{"compound": "Pt₄Cu₅ (100) surface", "space_group": "#139", "system": "15.8 Å thick", "method": "DFT-PBEsol", "work function [eV]": 4.9}
{"compound": "LaYAg₂ (110) surface", "space_group": "#225", "system": "7.8 Å thick", "method": "DFT-r2SCAN", "work function [eV]": 3.0}